Calculated properties

initially bare amorphous InGaZnO<sub>4</sub> surface at an adsorbed HCl coverage of 12.0 nm⁻², removal of one surface atom as GaCl3(g), surface unit cell of 1.16 nm² | HSE06//r2SCAN+rVV10 (remark: not checked against measurements; a rebuilt layer, which a real surface needn't reach; an upper bound; one patch of a glass that a learned potential made) | lowest removal energy found among the sites, with any ligands supplied by the surface 2.83 eV
clean (110) surface of platinum, removal of one surface atom as Pt(g), surface unit cell of 0.87 nm² | rev-vdW-DF2//r2SCAN+rVV10 (remark: not checked against measurements; an upper bound; its electronic state is in doubt; r2SCAN+rVV10's magnetism here may be an artefact) | lowest removal energy found among the sites, with any ligands supplied by the surface 5.86 eV
rearranged bare (010)-oriented beta-Ga<sub>2</sub>O<sub>3</sub> surface that has adsorbed 7.3 × 10¹⁴ HF molecules/cm², removal of one surface atom as H2O(g), surface unit cell of 1.37 nm² | RPBE//r2SCAN+rVV10 (remark: not checked against measurements; a rebuilt layer, which a real surface needn't reach; an upper bound) | lowest removal energy found among the sites, with any ligands supplied by the surface 0.69 eV
originally adsorbate-free Ge(100) with buckled dimer rows in p(2×2) order, with 1.6 H nm⁻² added by adsorption, removal of one surface atom as GeH(g), surface unit cell of 1.28 nm² | HSE06//r2SCAN+rVV10 (remark: not checked against measurements; an upper bound) | lowest removal energy found among the sites, with any ligands supplied by the surface 5.18 eV
initially bare Ag(111), after adsorbing 6.9 Cl per nm², removal of one surface atom as Ag(g), 0.86 nm² cell | rev-vdW-DF2//r2SCAN+rVV10 (remark: not checked against measurements; an upper bound) | lowest removal energy found among the sites, with any ligands supplied by the surface 2.79 eV
Si(110), with one H on each top Si atom, after replacing 4.8 H per nm² by Cl, removal of one surface atom as SiCl2(g), 1.25 nm² cell | rev-vdW-DF2//r2SCAN+rVV10 (remark: not checked against measurements; an upper bound) | lowest removal energy found among the sites, with any ligands supplied by the surface 4.68 eV
initially bare AlN(10-10), after adsorbing 6.5 HBr per nm², removal of one surface atom as AlBr3(g), 0.93 nm² cell | r2SCAN+rVV10 (remark: not checked against measurements; an upper bound) | lowest removal energy found among the sites, with any ligands supplied by the surface 4.63 eV
initially bare wurtzite ZnO(10-10) after O → 2 F substitution of 4.5 O per nm², removal of one surface atom as ZnF2(g), surface unit cell of 1.34 nm² | r2SCAN+rVV10 (remark: not checked against measurements; an upper bound) | lowest removal energy found among the sites, with any ligands supplied by the surface 3.78 eV
bare Al(100) following hydrogen adsorption, 9.4 × 10¹⁴ cm⁻² H added, removal of one surface atom as AlH3(g), surface unit cell of 1.27 nm² | RPBE//r2SCAN+rVV10 (remark: not checked against measurements; an upper bound) | lowest removal energy found among the sites, with any ligands supplied by the surface 1.14 eV
initially bare Si0.5Ge0.5(100), with buckled dimers (p(2×2)), after adsorbing 6.5 Br per nm², removal of one surface atom as SiBr(g), surface unit cell of 1.23 nm² | r2SCAN+rVV10 (remark: not checked against measurements; an upper bound; one random arrangement of the alloy) | lowest removal energy found among the sites, with any ligands supplied by the surface 5.53 eV
initially bare GaN(10-10), after adsorbing 4.1 HCl per nm², removal of one surface atom as GaCl3(g), 0.99 nm² cell | RPBE//r2SCAN+rVV10 (remark: not checked against measurements; an upper bound) | lowest removal energy found among the sites, with any ligands supplied by the surface 4.64 eV
rearranged OH-bearing amorphous SiO<sub>2</sub> surface at an adsorbed HF coverage of 2.8 nm⁻², removal of one surface atom as SiF4(g), surface unit cell of 1.45 nm² | r2SCAN+rVV10 (remark: not checked against measurements; a rebuilt layer, which a real surface needn't reach; an upper bound; one patch of a glass that a learned potential made) | lowest removal energy found among the sites, with any ligands supplied by the surface 10.78 eV
initially bare amorphous Al<sub>2</sub>O<sub>3</sub> surface at an adsorbed HF coverage of 2.7 nm⁻², removal of one surface atom as AlF3(g), surface unit cell of 1.11 nm² | r2SCAN+rVV10 (remark: not checked against measurements; a rebuilt layer, which a real surface needn't reach; an upper bound; one patch of a glass that a learned potential made) | lowest removal energy found among the sites, with any ligands supplied by the surface 5.55 eV
bare Cu(100) following chlorine adsorption, 3.9 × 10¹⁴ cm⁻² Cl added, removal of one surface atom as CuCl(g), surface unit cell of 1.01 nm² | rev-vdW-DF2//r2SCAN+rVV10 (remark: not checked against measurements; an upper bound) | lowest removal energy found among the sites, with any ligands supplied by the surface 3.85 eV
initially bare Ni(111), after adsorbing 9.6 Cl per nm², removal of one surface atom as Ni(g), 0.62 nm² cell | rev-vdW-DF2//r2SCAN+rVV10 (remark: not checked against measurements; an upper bound) | lowest removal energy found among the sites, with any ligands supplied by the surface 5.02 eV
NiAl (110) surface, bare before adsorption, with 4.3 × 10¹⁴ Br atoms/cm² adsorbed, removal of one surface atom as NiBr2(g), surface unit cell of 0.92 nm² | r2SCAN+rVV10 (remark: not checked against measurements; an upper bound) | lowest removal energy found among the sites, with any ligands supplied by the surface 4.72 eV